Computed values

* AlHfN2F (#187), (11-20) surface, 11.6 Å thick film: revPBE (remark: doubtful: it includes the strain energy of another functional's geometry) specific surface energy 0.9 J m-2
* aluminum orthophosphate (#82), (100) surface, 10.1 Å thick film: PBE (remark: doubtful: it includes the strain energy of another functional's geometry) specific surface energy 1.0 J m-2
* face-centered cubic cobalt, (001) surface, 3.5 Å thick film: MEAM (force field) specific surface energy 1.9 J m-2 [lab value: Co (Fm-3m): mean surface energy = 2.282 J/m² (high temperature, near melting point)]
* AuCdSn2 (P-3m1), (10-10) surface, 11.7 Å film: PBE (remark: doubtful: it includes the strain energy of another functional's geometry) specific surface energy 0.5 J m-2
* TaNbAsP (#44), (100) surface, 5.1 Å thick film: PBE specific surface energy 2.4 J m-2
* InGaPSb (#160), (11-20) surface, 6.4 Å thick film: PET-OMAD-S (machine-learned potential) specific surface energy 0.4 J m-2
* WMo3 (#166), (0001) surface, 4.6 Å thick film: PBE specific surface energy 3.1 J m-2
* LiMnAs (#129), (100) surface, 7.6 Å thick film: PET-OMat-S (machine-learned potential) (remark: not the ground state) specific surface energy 0.7 J m-2